Computed values

When MnAg8 in I4/mmm is calculated with PET-OMat-S (machine-learned potential), the formation enthalpy is 0.06 eV atom⁻¹. We ran rev-vdW-DF2 on a substitutional K impurity at the Ba site in BaCaNi2Si2 (barium calcium nickel silicide) in P4mm, no. 99 (1 in 4) (remark: doubtful: it includes the strain energy of another functional's geometry) and found that its energy of substitution is 1.18 eV.